L12 Pt3Zn (space group Pm-3m) | HSE06 | calculated energy gap: 0.00 eV
In2Pd (space group Fm-3m), (111) surface plane, 7.3 Å thick layer | HSE06 | calculated energy gap: 0.00 eV
Ni2TaTe3 (space group P21/m) | HSE06+D3(BJ) | calculated energy gap: 0.00 eV
TiSiSb (space group P4/nmm), (100) surface, 9.0 Å film | HSE06 | calculated energy gap: 0.00 eV
AgMoPt2 (space group P4/mmm), (110) surface plane, 5.9 Å thick layer | r2SCAN | calculated energy gap: 0.00 eV
TiMo4S8Se2 (space group Cm), sheet, 2 layers | HSE06+D3(BJ) | calculated energy gap: 0.00 eV
Co2Fe3Mn (space group Cmmm), (010) surface plane, 17.9 Å thick layer | r2SCAN | calculated energy gap: 0.00 eV
NbRh (space group Pmma) | HSE06 | calculated energy gap: 0.00 eV; vs lab value: band gap = 0 eV (B19, a metal, no gap)
Al6Co3Ni2Rh (space group C2/m), (001) surface plane, 6.1 Å thick layer | HSE06 | calculated energy gap: 0.00 eV
Cu2Hf2Pd (space group P4/mbm) | LDA | calculated energy gap: 0.00 eV
Mg2Rh2Sr (space group P4/mbm), (100) surface plane, 11.6 Å thick layer | HISS | calculated energy gap: 0.00 eV
Cu2LaSbSn (space group P4/nmm), (110) surface plane, 8.8 Å thick layer | PBEsol | calculated energy gap: 0.00 eV